Calculated properties

Compound	Symmetry	System	Functional	Volume per atom [Å³ per atom]
CuRu	P-6m2	-	SevenNet-0 (machine-learned potential)	13.3
Li2NbSbO6	R3	R3 order with 77% unlike pairs	DFT (LDA)	10.4
ZrTaCN	P4/mmm	+0.8% uniaxial strain along [001]	SevenNet-l3i5 (machine-learned potential)	11.8
Mg4SSeTe2	Imm2	-	DFT-PBE	23.2
ordered CdS0.6Se0.4	R3m	-	Stillinger-Weber (force field)	25.9
Ni4CoSi10	R-3m	(0001) biaxial strain, ε = +2.4%	GFN1-xTB (tight binding)	15.0
ZnI2	P42/nmc	-	rVV10	36.3
Co3Ni4Cu	P2/m	-	DFT-PBE	11.0